Si dangling bond (backed by two C and one N) with added OH near the interface of nitrided SiO2 on 4H-SiC(11-20), d = 0.7 Å into 4H-SiC from interface 1 / hybrid DFT (HSE06) (remark: one site in one model; the site was built around H, so may be tight; a lower structure may be missing; its depth differs with its charge; not checked against measurements) / passivation reaction energy (negative if exothermic) exchanging atoms with O2 molecules and H2 molecules (Fermi level at mid-gap of 4H-SiC) -5.11 eV / passivation reaction energy (negative if exothermic) from H2O, releasing 1/2 H2 (Fermi level at mid-gap of 4H-SiC) -2.49 eV